First-principles data

r2SCAN predicts that the (Hᵢ–Oᵢ) defect complex in monoclinic zirconia [P2₁/c, #14] (charge +1, at a 3-fold site of O, C1 symmetry, local vibrational mode: the 2nd highest of 3, shared by the defect's O and H) has a KE(defect O)/KE(mode) of 0.43, a squared amplitude of the normalized mass-weighted eigenvector on one O atom at a distance of 1.48 Å from the defect O of 0.42 and a KE(defect H)/KE(mode) of 0.12.

PBEsol predicts that rutile TiO₂–GeO₂ with (110) superlattice ordering (1 and 3 cation planes in turn, stress-free, space group Pmm2, the ideal rutile cell's axes a ≤ b) (remark: not checked against measurements; functionals disagree on whether it's polar; undoped rutile TiO2 comes out much too soft) has an average Ti polar off-centering along a of 0.000 Å, a site-averaged Ti polar displacement δb of 0.000 Å and a mean Ti polar displacement ⟨uc⟩ of 0.035 Å.

r2SCAN predicts that an O atom (bonded to 1 In, 1 Ga and 2 Zn; 2.23 Å from the defect) at an O vacancy holding two H (charge 0; as two H on metals; the missing O was bonded to 1 Ga and 3 Zn; nearest metals Zn at 1.7 Å, Zn at 1.9 Å, Zn at 1.9 Å, Ga at 2.4 Å and In at 3.5 Å) in amorphous In-Ga-Zn oxide (In:Ga:Zn = 1:2:1) (remark: not checked against measurements; a learned potential made the glass; includes a lasting rearrangement of the glass; with the core hole its sign may differ) has an O 1s BE shift (initial state only) vs. mean O BE of the defect-free film of 0.09 eV and a ΔEB(O 1s, initial state) with respect to the same site in the defect-free cell of 0.96 eV.

B2GP-PLYP-D3(BJ)//ωB97X-D3(BJ) predicts that the gas-phase dissociative ionization e⁻ + CuF(dmap) → Cu(dmap) + F⁺ + 2 e⁻ (dmap: 1-dimethylamino-2-propoxo) (remark: not checked against measurements; the double hybrid and the other functionals disagree) has a 0 K thermochemical limit for the reaction of 21.30 eV.

optB88-vdW//r²SCAN+rVV10 gives the reaction RuO4 → RuO4* (between the inhibitors) at a full inhibitor layer of 1-hexyne (bound by BuCCH → C6H9* + ½ H2; 6.1 per nm²) on bare copper(111) (in-plane cell area 1.48 nm²) (remark: not checked against measurements; the inhibitors move aside, over an unknown barrier; the top may be a constrained point on the way into the layer) a TS energy relative to separated reactants of 0.32 eV.

ωB97X-D3(BJ) predicts that the gas-phase reaction SiH₂I₂ + HCl → SiHClI₂ + H₂ has a newly formed Si–Cl bond distance in product 1 of 2.03 Å, a MBO(Si–Cl) for the new bond in the first product of 1.21, a Hirshfeld charge of Si in the first product of 0.25 e, a newly formed H–H bond length in the second product of 0.76 Å and a MBO of the newly formed H–H bond in the second product of 1.00.

HSE06 gives interstitial N in In3AlAs4 [P-43m] (an ordered alloy) a nearest-neighbor N-Al distance (charge state +1) of 1.78 Å, a nearest-neighbor N-As distance (charge state 0) of 1.79 Å and a nearest-neighbor N-Al distance (charge state -1) of 1.77 Å.

HSE06 ΔSCF on r²SCAN+rVV10 geometries gives a surface N atom (bonded to 2 H and Si, and to Hf of the adsorbate; level with the adsorbate-free surface's top heavy atom; one of 2 alike) beside intact adsorbed HfCl4 on Si(100)-(2×1), with one NH2 and one H on each dimer, and every NH2 on the same side of the row (coverage 0.85 per nm²) (remark: its lab check passed, but had no case like this) a N 1s binding energy (referenced to the vacuum level of the adsorbate-free surface, calibrated to one measured line) of 403.14 eV.

HSE06 on r²SCAN geometries predicts that a Zn atom (bonded to 4 O at 1.94 to 2.00 Å) in amorphous In-Ga-Zn oxide (In:Ga:Zn = 1:1:4) (defect-free, quenched sample 1) (remark: such values missed their lab check; a learned potential made the glass) has a ⁶⁷Zn quadrupolar coupling constant C_Q of 10.6 MHz.

r²SCAN+rVV10 predicts that one HF molecule in p-OSG (SiCOH) with 2 CH3 per 3 Si (cell composition Si₂₇C₁₈O₄₅H₅₄) (most favorable site in one cell, center to nearest glass atom 2.62 Å before insertion, shortest contact after insertion 1.66 Å for H–O) (remark: not checked against measurements; the glass is a bond-switching model) has a solution energy (relative to the free gas, negative if bound) of -0.51 eV and a ZPE correction to the solution energy of 0.07 eV.

r2SCAN gives an O atom (bonded to 2 In and 1 Ga; 3.80 Å from the defect) at an O vacancy (charge 0; the missing O was bonded to 2 In and 1 Ga; nearest metals In at 1.7 Å, In at 1.8 Å, Ga at 2.4 Å, Ga at 3.5 Å and In at 3.7 Å) in amorphous phase of InGaZnO₄ (270 K/ps quench) (remark: such values missed their lab check; a learned potential made the glass; includes a lasting rearrangement of the glass; the sign means little, as η is near 1) an oxygen-17 quadrupolar coupling C_Q of 5.07 MHz and a quadrupolar asymmetry parameter ηQ of 0.94.

r2SCAN predicts that an O atom (bonded to 3 In and 1 Zn; 2.76 Å from the defect) at an O vacancy holding one H (charge +1; as H on metal; the missing O was bonded to 3 In and 1 Zn; nearest metals Zn at 1.8 Å, In at 2.1 Å, In at 2.5 Å, In at 2.6 Å and Zn at 3.6 Å) in a-In–Ga–Zn–O with cation ratio In:Ga:Zn = 3:1:2 (remark: such values missed their lab check; a learned potential made the glass; the sign means little, as η is near 1) has an oxygen-17 quadrupolar coupling C_Q of -1.80 MHz and a quadrupolar asymmetry parameter ηQ of 0.91.

scalar-relativistic r²SCAN gives an isolated system of one neutral cadmium atom and one neutral lutetium atom (lowest-energy electronic solution found) an energy spacing of the two most stable electronic configurations identified at an interatomic distance of 0.4 Å of 0.46 eV, an energy spacing of the two most stable electronic configurations identified at an interatomic distance of 0.45 Å of 0.75 eV, an energy spacing of the two most stable electronic configurations identified at an interatomic distance of 0.6 Å of 0.49 eV, an energy spacing of the two most stable electronic configurations identified at an interatomic distance of 0.7 Å of 0.16 eV, an energy spacing of the two most stable electronic configurations identified at an interatomic distance of 0.8 Å of 0.20 eV and an energy spacing of the two most stable electronic configurations identified at an interatomic distance of 0.9 Å of 0.79 eV.

a collision-limit estimate on PBE0-D3(BJ) predicts that the gas-phase reaction [AlCl2Br]2 → 2 AlCl2Br (remark: not checked against measurements) has an upper limit of log10 k∞ (k∞ in s⁻¹) at 200 °C of 4.7, an upper limit of log10 k∞ (k∞ in s⁻¹) at 300 °C of 7.2 and an upper limit of log10 k∞ (k∞ in s⁻¹) at 400 °C of 9.0.

r²SCAN+rVV10 gives a full inhibitor layer of butylphosphonic acid (bound by BuPO3H2 → BuPO3H2*) on TiN(111), with a full layer of O in the places of the next N, and H on one O in three (1.62 nm² cell, 4.9 molecules per nm²) (remark: this method missed its lab check on layers' densities and losses) an average energy change of the reaction per molecule of -1.81 eV and a reaction energy of putting back the most weakly held molecule of -1.62 eV.

r²SCAN+rVV10 predicts that an anatase TiO₂ supercell of 8 formula units with 1 Mg and 2 Ta substituting for Ti (lowest-energy configuration found, zero stress, space group Cm, ideal anatase axes with a ≤ b) (remark: not checked against measurements; includes local shifts around the defects) has an average Ti polar off-centering along a of 0.000 Å, a site-averaged Ti polar displacement δb of 0.013 Å and a mean Ti polar displacement ⟨uc⟩ of 0.028 Å.

B2GP-PLYP-D3(BJ)//ωB97X-D3(BJ) predicts that gaseous WFCl3⁻ (quartet, anion of: trichlorofluorotungsten) (remark: the doublet is spin-contaminated, so the true gap may differ much) has an electronic energy difference E(doublet) − E(quartet) of 0.34 eV.

harmonic transition-state theory on optB88-vdW//rev-vdW-DF2 gives the reaction C2H4* → 2 CH2* on Si-terminated tetragonal WSi2(112) (remark: the same calculation in rev-vdW-DF2 missed its lab check on barriers; the surface itself rearranges) a log10(k_rev/s⁻¹) at 300 °C, per site at unit coverages of -0.5.

r²SCAN+rVV10 gives vacancy-compensated Bi-doped HfO₂ (monoclinic, P21/c) with 6.25% Bi on cation sites and 1.56% vacancies on O sites (fully relaxed, single Hf₃₀Bi₂O₆₃ SQS) (remark: not checked against measurements) an ε∞ (mean) of 4.70.

r²SCAN+rVV10 predicts that the reaction SiH2CH3* + H* → SiH2* + CH4(g) (elimination from an adsorbed fragment; the group's CH3 leaves with the other site's H) at neighbouring atoms of two dimers in one row (Ge-SiH2CH3 and Ge-H) on otherwise H-covered Si(001) with a (2×1) reconstruction (in-plane supercell area 2.36 nm²) (remark: not checked against measurements; the path's product lies well above the lowest) has a net reaction energy to the desorbed, separated products of 2.15 eV, a ΔE(ads. products), pre-desorption reaction energy of 2.00 eV and an E_des of the gaseous product of 0.15 eV.

HSE06 gives F_i in a-In-Ga-Zn-O (In:Ga:Zn = 1:3:6) (fluoride site at q = -1, F–In bond lengths 2.13 and 2.21 Å, Fermi level at the CBM, referenced to ½F₂) (remark: a learned potential made the glass; not checked against measurements; one site in one model) a defect formation energy, q = -1 of -4.24 eV.

HISS predicts that a dangling bond of Ge3≡Ge• type near the Ge(001)/HfO₂ interface (0.7 Å into the Ge from interface 2, the lower (001) face of Ge against HfO2, total charge +1, reaction: Ge-H + H in a bond of the channel → bare Ge + H2) (remark: one path at one site in one model; an end point may not be fully relaxed; may include a change elsewhere in the stack; the reactants have a lower arrangement; not checked against measurements) has an E(initial) w.r.t. isolated neutral DB + gas-phase H₂ + hole at E_VBM(Ge) of -0.11 eV.

rev-vdW-DF2//r²SCAN+rVV10 predicts that the reaction MoCl5 → MoCl5* (between the inhibitors) at a full inhibitor layer of butanethiol (bound by BuSH → C4H9S* + ½ H2; 5.9 per nm²) on bare molybdenum(110) (in-plane cell area 1.54 nm²) (remark: not checked against measurements; its electronic state is in doubt; the inhibitors move aside, over an unknown barrier) has a reaction energy with the products still adsorbed, referenced to the separated reactants of -1.84 eV.

RPBE//rev-vdW-DF2 predicts that the reaction CoCp2(g) + 13/4 Al(C2H5)3(g) → CoAl(s) + 9/4 Al(C2H5)2Cp(g) + 11/8 C2H4(g) + 13/4 C2H6(g) (remark: this method missed its lab check, putting depositions too far uphill) has a reaction energy (electronic) of -2.88 eV, a free energy of reaction, ΔGr, at 200 °C and a partial pressure of 1 bar for each gas of -4.16 eV, a free energy of reaction, ΔGr, at 300 °C and a partial pressure of 1 bar for each gas of -4.42 eV and a free energy of reaction, ΔGr, at 400 °C and a partial pressure of 1 bar for each gas of -4.67 eV.

r2SCAN gives the (In_{Sn}–Sb_{Sn}) defect complex in rutile tin dioxide (charge 0, atom: In with 6 O at 2.11 to 2.19 Å, part of the defect) an In Bader charge q (ground state) of 2.02 e.

PBEsol on r²SCAN+rVV10 geometries predicts that V_O at the 180° (100) domain wall in orthorhombic Pca2_1 HfO₂ (with the tetragonal pattern reversed and the polar layers in register, charge +2, defect at (0.25, 0.25, 0.25) of the non-polar parent's cell, 4-fold O site, one defect per 51 Å² of wall, wall moving with oxygen crossing the cation plane) (remark: not checked against measurements) has a clean-wall barrier for an equal wall area of 0.103 eV.

LDA + Kubo-Greenwood on PBEsol geometries gives randomly distributed Al_Ti substitutional defects in titanium (Ti) [P6₃/mmc, #194] (mean over directions with stationary atoms, 3.1 defects for every 100 sites of the host lattice) (remark: not checked against measurements; the extrapolation to zero broadening is over 20% unsure) a residual electrical resistivity of 55.6 μΩ-cm and a ratio of residual resistivity ρ0 to defect content of 18 μΩ cm per % of sites.

ωB97X-D3(BJ) predicts that the transition state of the gas-phase abstraction Ir(EtCp)(cod) + CH3 → Ir(cyclo[CH2CH2CHCHCH2CHCHCH])(EtCp) + CH4 (doublet path; cod: 1,5-cyclooctadiene) has a C-H distance (breaking bond) of 1.28 Å, a Mayer bond order of the breaking C–H bond of 0.54, a distance between the C and H atoms of the bond being made of 1.44 Å and a MBO of the forming C–H bond of 0.49.

rev-vdW-DF2 predicts that subsurface interstitial H in stepped Ru(101̄5) (1.0 H atoms/nm², lowest-energy site within 2.15 Å below the surface) has a lowest of the three vibrational frequencies of H (host atoms fixed) of 764 1/cm, a vibrational wavenumber of H in the frozen host (intermediate mode of three) of 817 1/cm and a highest of the three vibrational frequencies of H (host atoms fixed) of 965 1/cm.

PBEsol gives the band of the rock of CH3 bonded to Si (mixed with the antisymmetric Si-C stretch of CH3 bonded to Si; the 3rd highest in wavenumber of 3 such; 2 modes per cell) at the reacting site after the step O-H* + SiMe3(NMe2) → O-SiMe3* + HNMe2 on hydroxylated (0001) surface of wurtzite ZnO with 5.6 bridging OH groups per nm² (1.1 nm² per periodic cell) (remark: not checked against measurements; the slab has an unscreened polarization field; the product may have lower forms; rough, from few k-points) an infrared intensity per cell, sum of the two in-plane polarizations of 17 km/mol.

LDA predicts that a bilayer of α-In2Se3 (fourfold side down) on α-In2Se3 (fourfold side up) in AcBbA BcCaB stacking (under a vertical pressure of 1 GPa, sites lettered from the bottom, anions in capitals) (remark: not checked against measurements; a layer's own planes slip at some shifts, so it may keep its form only by symmetry) has a calculated E_gap of 0.48 eV.

r2SCAN gives H_i in a-In₂O₃ (N = 180 atoms, sample 1, EF − E_CBM = 0, with respect to ½H₂) (remark: a learned potential made the glass; not checked against measurements; the trap may ionise in a larger cell; includes a lasting rearrangement of the glass) a ΔEf of OH adjacent to two trapped electrons at its lowest-energy site (q = -1) of 0.54 eV.